DFT results

crystal, system, theory, remark, log K for binding at 25 °C
reaction of [Au(C2H3O2)(H2O)3]²⁺ with C2H3O2⁻ in water to give [Au(C2H3O2)2(H2O)2]⁺ and H2O, "ligand, in any protonation state: acetate", r2SCAN-D4/SMD//B3LYP-D4 with 12 explicit outer waters, the same calculation in ωB97M-V/SMD missed its lab check; the method's mean absolute error on like measurements is 2.9 log units, 6.0